Task: estimate the LDA result for trigonal MoS₂Se₂V in P3m1 (-2.4% (0001) biaxial strain).
Answer: calculated band gap 0.00 eV